DFT results

Q: What does LC-ωPBE+SOC give for LaInSeS [Pm]?
A: The cell volume per atom is 25 Å^3/atom.

Q: What does r2SCAN give for SrHfNiAs2 [I-4m2]?
A: The cell volume per atom is 22 Å^3/atom.

Task: estimate the HSE06 result for AuPd [Pmmn].
Answer: cell volume per atom 16 Å^3/atom

Task: estimate the WC result for RbNaCdTe2 [I-4m2].
Answer: cell volume per atom 34 Å^3/atom

Q: What does HSE06 give for CaLaZr2O6 [R32]?
A: The cell volume per atom is 14 Å^3/atom.

Q: What does r2SCAN give for CdHg3SeTe3 [R3m]?
A: The cell volume per atom is 34 Å^3/atom.

Task: estimate the PET-OMAD-S (machine-learned potential) result for In5As4Sb [R3m] (P = 0.5 GPa).
Answer: cell volume per atom 29 Å^3/atom

Q: What does PBEsol give for MoRuSi [I4mm]?
A: The cell volume per atom is 13 Å^3/atom.